Computed values

formula, symmetry, case, functional, remark, result
Zn2GaTaN4, Pbca, N vacancy, "r²SCAN, against HSE06's band edges", -, "depth of the donor charge transition level from the CBM 0.91 eV; acceptor CTL w.r.t. VBM 3.05 eV; trap depth of the deepest defect level, relative to the nearest band edge 0.91 eV"
monoclinic Ba₂B₄Se₁₃, P2₁/c, hydrogen in an interstitial position, "r²SCAN, against HSE06's band edges", -, "depth of the donor charge transition level from the CBM 1.47 eV; trap depth of the deepest defect level, relative to the nearest band edge 0.78 eV; acceptor CTL w.r.t. VBM 0.78 eV; E_f(H_i⁺, EF = E_VBM) 0.60 eV"
LaScS3, Pnma, Mg on Sc's site, "r²SCAN, against HSE06's band edges", -, "depth of the donor charge transition level from the CBM 2.63 eV; acceptor transition level of the dopant relative to the valence-band maximum 0.16 eV; trap depth of the deepest defect level, relative to the nearest band edge 0.16 eV"
orthorhombic copper zinc silicon selenide, Pmn2₁, nickel dopant on a copper site, "r²SCAN, against HSE06's band edges", -, "depth of the donor charge transition level from the CBM 1.18 eV; trap depth of the deepest defect level, relative to the nearest band edge 0.50 eV; acceptor CTL w.r.t. VBM 1.56 eV; classical capture barrier 2.46 eV; peak position of the acceptor luminescence band 1.06 eV"
tetragonal Ag₂WTe₄, I-42m, hydrogen in an interstitial position, "r²SCAN+rVV10, against HSE06's band edges", -, "depth of the donor charge transition level from the CBM 0.73 eV; acceptor CTL w.r.t. VBM 0.43 eV; trap depth of the deepest defect level, relative to the nearest band edge 0.43 eV; E_f(H_i⁺, EF = E_VBM) 1.43 eV"
Sc3TiRh4BiTe3, P-43m, interstitial H, "r²SCAN+rVV10, against HSE06's band edges", -, "depth of the donor charge transition level from the CBM 0.64 eV; acceptor CTL w.r.t. VBM 0.49 eV; trap depth of the deepest defect level, relative to the nearest band edge 0.49 eV; E_f(H_i⁺, EF = E_VBM) 1.39 eV"
tetragonal Ba₄Sr₄Ca₄H₅F₁₉, P-42m, sodium dopant on a calcium site, "r²SCAN, against HSE06's band edges", -, "depth of the donor charge transition level from the CBM 2.26 eV; acceptor CTL w.r.t. VBM 2.50 eV; trap depth of the deepest defect level, relative to the nearest band edge 2.26 eV"
tetragonal CuHgBeAlTe₄, I-4, hydrogen in an interstitial position, "r²SCAN+rVV10, against HSE06's band edges", -, "depth of the donor charge transition level from the CBM 1.16 eV; acceptor CTL w.r.t. VBM 0.70 eV; trap depth of the deepest defect level, relative to the nearest band edge 0.70 eV; E_f(H_i⁺, EF = E_VBM) 1.19 eV"
Cu2ZnSiTe4, I-4, interstitial H, "r²SCAN, against HSE06's band edges", -, "depth of the donor charge transition level from the CBM 0.86 eV; acceptor CTL w.r.t. VBM 0.40 eV; trap depth of the deepest defect level, relative to the nearest band edge 0.40 eV; E_f(H_i⁺, EF = E_VBM) 1.43 eV"
monoclinic lead hafnium oxide, P2₁/c, nitrogen dopant on an oxygen site, "r²SCAN+rVV10, against HSE06's band edges", -, "depth of the donor charge transition level from the CBM 2.42 eV; acceptor transition level of the dopant relative to the valence-band maximum 1.24 eV; trap depth of the deepest defect level, relative to the nearest band edge 1.24 eV"
monoclinic NaCuHgHfO₄, P2/m, nickel dopant on a copper site, "r²SCAN, against HSE06's band edges", -, "depth of the donor charge transition level from the CBM 2.22 eV; acceptor CTL w.r.t. VBM 2.31 eV; trap depth of the deepest defect level, relative to the nearest band edge 0.95 eV; peak position of the acceptor luminescence band 1.63 eV; classical capture barrier 1.12 eV"
hexagonal WMoS₄, P-6m2, hydrogen in an interstitial position, "r²SCAN+rVV10, against HSE06's band edges", -, "depth of the donor charge transition level from the CBM 0.50 eV; trap depth of the deepest defect level, relative to the nearest band edge 0.50 eV; E_f(H_i⁺, EF = E_VBM) 1.38 eV"
hexagonal InAlS₃, P6₁, beryllium dopant on an aluminum site, "r²SCAN, against HSE06's band edges", -, "depth of the donor charge transition level from the CBM 2.47 eV; acceptor CTL w.r.t. VBM 0.97 eV; trap depth of the deepest defect level, relative to the nearest band edge 0.97 eV; peak position of the acceptor luminescence band 2.01 eV; classical capture barrier 1.62 eV"
orthorhombic B₄AsP₃, Pmn2₁, hydrogen in an interstitial position, "r²SCAN, against HSE06's band edges", -, "depth of the donor charge transition level from the CBM 1.19 eV; acceptor CTL w.r.t. VBM 0.95 eV; trap depth of the deepest defect level, relative to the nearest band edge 0.75 eV; E_f(H_i⁺, EF = E_VBM) 2.57 eV"
trigonal AlSi₄C₄N, P3m1, copper in an interstitial position, a hydrogen-like model (on r²SCAN's band mass), a hydrogen-like estimate, "depth of the donor charge transition level from the CBM 0.05 eV; trap depth of the deepest defect level, relative to the nearest band edge 0.05 eV"
rutile HfO2, P42/mnm, interstitial H, "r²SCAN, against HSE06's band edges", -, "depth of the donor charge transition level from the CBM 1.59 eV; acceptor CTL w.r.t. VBM 4.04 eV; trap depth of the deepest defect level, relative to the nearest band edge 1.59 eV; formation energy of interstitial H⁺ with the Fermi level at the valence band maximum (H₂ gas reference) -1.85 eV"
monoclinic Se₈S, C2, hydrogen in an interstitial position, "r²SCAN+rVV10, against HSE06's band edges", -, "depth of the donor charge transition level from the CBM 0.87 eV; acceptor CTL w.r.t. VBM 0.85 eV; trap depth of the deepest defect level, relative to the nearest band edge 0.85 eV; E_f(H_i⁺, EF = E_VBM) 0.83 eV"
rhombohedral PbLaMgTaO₆, R3, nitrogen dopant on an oxygen site, "r²SCAN, against HSE06's band edges", -, depth of the donor charge transition level from the CBM 3.46 eV; acceptor CTL w.r.t. VBM 1.24 eV; depth of the deepest nitrogen defect level 1.24 eV
monoclinic Cu₂BeSiTe₄, Pc, hydrogen in an interstitial position, "r²SCAN+rVV10, against HSE06's band edges", -, "depth of the donor charge transition level from the CBM 1.05 eV; acceptor CTL w.r.t. VBM 0.26 eV; trap depth of the deepest defect level, relative to the nearest band edge 0.26 eV; E_f(H_i⁺, EF = E_VBM) 1.56 eV"
tetragonal CuCd₂AlTe₄, I-4, hydrogen in an interstitial position, "r²SCAN+rVV10, against HSE06's band edges", -, "depth of the donor charge transition level from the CBM 0.97 eV; acceptor CTL w.r.t. VBM 0.81 eV; trap depth of the deepest defect level, relative to the nearest band edge 0.81 eV; E_f(H_i⁺, EF = E_VBM) 1.12 eV"
trigonal Zn₃BeTe₄, P3m1, hydrogen in an interstitial position, "r²SCAN+rVV10, against HSE06's band edges", -, "depth of the donor charge transition level from the CBM 2.17 eV; acceptor CTL w.r.t. VBM 0.41 eV; trap depth of the deepest defect level, relative to the nearest band edge 0.41 eV; E_f(H_i⁺, EF = E_VBM) 1.38 eV"
rhombohedral CuSiAsS, R3m, hydrogen in an interstitial position, "r²SCAN, against HSE06's band edges", -, "depth of the donor charge transition level from the CBM 0.56 eV; acceptor CTL w.r.t. VBM 0.44 eV; trap depth of the deepest defect level, relative to the nearest band edge 0.44 eV; E_f(H_i⁺, EF = E_VBM) 1.43 eV"
orthorhombic ScAl₃N₄, Pmn2₁, copper in an interstitial position, "r²SCAN, against HSE06's band edges", -, "depth of the donor charge transition level from the CBM 0.92 eV; acceptor CTL w.r.t. VBM 4.43 eV; trap depth of the deepest defect level, relative to the nearest band edge 0.95 eV"
orthorhombic BaAu₂SiSe₄, I222, hydrogen in an interstitial position, "r²SCAN+rVV10, against HSE06's band edges", -, "depth of the donor charge transition level from the CBM 1.28 eV; acceptor CTL w.r.t. VBM 0.08 eV; trap depth of the deepest defect level, relative to the nearest band edge 0.08 eV; E_f(H_i⁺, EF = E_VBM) 1.53 eV"